Computed values

first-layer C_Si antisite with one dangling bond and three C nearest neighbors close to the SiO2 interface on the polar surfaces of 4H-SiC (model 4), 0.9 Å into the 4H-SiC from interface 1, the Si face, (0001), of 4H-SiC against SiO2, total charge 0, reaction: C-H + H2O → C-OH + H2 | r2SCAN+rVV10 (remark: one path at one site in one model; not checked against measurements) | energy of the initial state relative to the neutral passivated site alone and H2O in the gas -0.22 eV | energy of the transition state relative to the neutral passivated site alone and H2O in the gas 4.42 eV
model 2 of the SiO2/Si(001) interface, Si dangling bond (backed by three Si, a centre of the Pb family) near the interface, 1.2 Å into the Si from interface 2, total charge 0, reaction: Si-H + H2O → Si-OH + H2 | r2SCAN+rVV10 (remark: one path at one site in one model; not checked against measurements) | energy of the initial state relative to the neutral passivated site alone and H2O in the gas 0.13 eV | energy of the final state relative to the neutral passivated site alone and H2O in the gas -0.19 eV
a Si dangling bond (backed by two Ge and one O) near the interface of HfO2/SiO2 on Si0.75Ge0.25(001) strained to Si, 0.4 Å into the Si0.75Ge0.25 from interface 4, the lower (001) face of Si0.75Ge0.25 against SiO2, total charge 0, reaction: Si-H + H2O → Si-OH + H2 | HISS (remark: one path at one site in one model; the molecule starts bonded to another atom; not checked against measurements) | energy of the initial state relative to the neutral passivated site alone and H2O in the gas -1.30 eV
As dangling bond (back-bonds to one As, one Ga and one In) near Al2O3 on In0.5Ga0.5As(001) with an As-terminated surface, 1.3 Å into the In0.5Ga0.5As from interface 1, the upper As-terminated (001) face of In0.5Ga0.5As against Al2O3, total charge 0, reaction: As-H + H2O → As-OH + H2 | r2SCAN+rVV10 (remark: one path at one site in one model; an end point may not be fully relaxed; not checked against measurements) | energy of the initial state relative to the neutral passivated site alone and H2O in the gas -0.62 eV
Si dangling bond, Si_3 backbonds, near the SiO2/Si0.75Ge0.25(001) interface with Si0.75Ge0.25 pseudomorphic to Si, 0.8 Å into the Si0.75Ge0.25 from interface 2, total charge 0, reaction: Si-F + H2O → Si-OH + HF | r2SCAN (remark: one path at one site in one model; may include a change elsewhere in the stack; not checked against measurements) | energy of the initial state relative to the neutral passivated site alone and H2O in the gas 0.43 eV | energy of the transition state relative to the neutral passivated site alone and H2O in the gas 1.13 eV | energy of the final state relative to the neutral passivated site alone and H2O in the gas 0.75 eV
a Ga dangling bond (backed by three N) near the interface of Al2O3 on Al0.25Ga0.75N(0001), 0.9 Å into the Al0.25Ga0.75N from interface 1, the Ga face, (0001), of Al0.25Ga0.75N against Al2O3, total charge 0, reaction: Ga-H + H2O → Ga-OH + H2 | RPBE (remark: one path at one site in one model; not checked against measurements) | energy of the initial state relative to the neutral passivated site alone and H2O in the gas 1.20 eV | energy of the transition state relative to the neutral passivated site alone and H2O in the gas 2.11 eV
a Ge dangling bond (backed by three Ge) near the interface of GeO2 on Ge(001), 0.9 Å into the Ge from interface 1, total charge 0, reaction: Ge-H + H2O → Ge-OH + H2 | HSE06 (remark: one path at one site in one model; not checked against measurements) | energy of the initial state relative to the neutral passivated site alone and H2O in the gas 0.07 eV | energy of the transition state relative to the neutral passivated site alone and H2O in the gas 1.85 eV